According to MACE-MPA-0 (machine-learned potential), Pt5NiGe3Si (space group No. 38) (-1% uniaxial deformation along [100]) has an energy relative to the unstrained cell of 1.029 meV/atom and a uniaxial stress, positive in tension of -2.115 GPa.